Calculated properties

La12GeSi5 (Immm) by r²SCAN -> net magnetic moment μ 0.00 μ_B/atom
MoFe14Al (Cmmm) by r²SCAN -> net magnetic moment μ 2.17 μ_B/atom
FeF3 (Pm-3m) by r2SCAN+U -> net magnetic moment μ 0.00 μ_B/atom
SnVSe2 (R-3m) by r²SCAN -> net magnetic moment μ 0.00 μ_B/atom
Co2VS3 (P21/m) by r2SCAN+rVV10 -> net magnetic moment μ 0.00 μ_B/atom
La4Al2S (C2/m) by r²SCAN -> net magnetic moment μ 0.14 μ_B/atom
BaMgGa (P-62m) by r²SCAN -> net magnetic moment μ 0.00 μ_B/atom
CuC3N7H4 (P-1) by r2SCAN+rVV10 -> net magnetic moment μ 0.00 μ_B/atom
Ni2IrCu (Pmm2) by r²SCAN -> net magnetic moment μ 0.36 μ_B/atom
FeCo6 (R-3m) by r²SCAN -> net magnetic moment μ 2.05 μ_B/atom
Sr8RhAg2 (C2/m) by r2SCAN+rVV10 -> net magnetic moment μ 0.07 μ_B/atom
CrFe6Al3 (P21/m) by r²SCAN -> net magnetic moment μ 0.00 μ_B/atom
Cs2TcBr5Cl (I4mm) by r2SCAN+rVV10 -> net magnetic moment μ 0.00 μ_B/atom
Cs13Nb2In6As10 (P-1) by r2SCAN+rVV10 -> net magnetic moment μ 0.03 μ_B/atom
C10H8N2O8Se2V2 (P-1) by r2SCAN+rVV10 -> net magnetic moment μ 0.00 μ_B/atom
CsPu(AsO4)2 (P-3) by r2SCAN+U -> net magnetic moment μ 0.25 μ_B/atom
PaFe4P12 (Im-3) by r²SCAN -> net magnetic moment μ 0.06 μ_B/atom
Y3Mg2Zr2 (Cmmm) by r²SCAN -> net magnetic moment μ 0.00 μ_B/atom
FeScF6 (Fm-3m) by r2SCAN+U -> net magnetic moment μ 0.00 μ_B/atom
Cs3OsF7 (P4/mbm) by r²SCAN -> net magnetic moment μ 0.18 μ_B/atom
Cu2NpBr6 (P21/c) by r2SCAN+U+rVV10 -> net magnetic moment μ 0.00 μ_B/atom
TlPuSe2 (P63/mmc) by r2SCAN+rVV10 -> net magnetic moment μ 0.00 μ_B/atom
PdV4Te8 (R-3m) by r2SCAN+rVV10 -> net magnetic moment μ 0.11 μ_B/atom
Sc2Co3Ga (R-3m) by r²SCAN -> net magnetic moment μ 0.62 μ_B/atom
Cd2RhO4 (Pbam) by r²SCAN -> net magnetic moment μ 0.14 μ_B/atom
Mn2Pd5Si (Pbam) by r²SCAN -> net magnetic moment μ 0.00 μ_B/atom
Nb9Mn2Ge8 (Pnma) by r²SCAN -> net magnetic moment μ 0.00 μ_B/atom
TiNbPt2 (P4/mmm) by r²SCAN -> net magnetic moment μ 0.00 μ_B/atom
RbKCo2Br6 (C2/c) by r2SCAN+U+rVV10 -> net magnetic moment μ 0.00 μ_B/atom
CsAg2OsBr8 (P-1) by r2SCAN+rVV10 -> net magnetic moment μ 0.00 μ_B/atom
TcClF3 (Cmmm) by r2SCAN+rVV10 -> net magnetic moment μ 0.00 μ_B/atom
Ti2Mo (I4/mmm) by r²SCAN -> net magnetic moment μ 0.29 μ_B/atom